Simulation summary

With GGA-PBEsol, we obtain for a (001)-oriented monoclinic IrPTe surface in P21/c, No. 14 (6.0-Å-thick slab) a work function of 4.74 eV.
With r²SCAN, we obtain for the (010) surface of ScBiS2 in C2/c (9.1 Å film) a work function of 4.38 eV.
Calculations on the (100) surface of SrNiSi3 in I4mm (8.3 Å film) with MGGAC yield a work function of 3.83 eV.
With r²SCAN, we obtain for the (001) surface of Y3Pt in Pnma (9.7 Å film) a work function of 3.38 eV.
With GGA-PBEsol, we obtain for a (110)-oriented surface of tetragonal AgCu4 intermetallic in I4/mmm, No. 139 (7.5-Å-thick slab) a work function of 4.60 eV.
With GGA-PBEsol, we obtain for a thin film exposing the (110) face of Nb3Au2 intermetallic (about 10 Å thick, with titanium in place of the outermost niobium) a work function of 4.45 eV.
Calculations on the (010) surface of Sc5ZrN6 in C2/m (9.5 Å film) with LDA yield a work function of 2.82 eV.
With HSE, we obtain for a thin film exposing the (11-20) face of magnesium platinum gallium germanide Mg4Pt2GaGe (~11 Å thick, indexed on the ordered crystal's axes, outermost Mg replaced by Hg) a work function of 4.50 eV.
With GGA-PBEsol, we obtain for a thin film exposing the (100) face of RuZn3 intermetallic (about 7 Å thick, with lithium in place of the outermost zinc) a work function of 3.55 eV.
With BEEF-vdW, we obtain for a (010)-oriented surface of orthorhombic LaIrIn2 intermetallic in Cmcm, No. 63 (10.2-Å-thick slab) a work function of 3.34 eV.
Calculations on the (11-20) surface of SrLa2P in R3m (8.1 Å film) with HSE yield a work function of 2.61 eV.
Calculations on a (110)-oriented surface of tetragonal Au4Al3 intermetallic in I4/mmm, No. 139 (7.3-Å-thick slab) with HSE yield a work function of 4.74 eV.